{"formula": "Ba2FeNbO6", "sg": "P4/mmm", "case": "(110)-plane biaxial strain: -3%", "xc": "PET-OMat-S (machine-learned potential)", "remark": "not the ground state", "volume per atom [A^3/atom]": 13.4}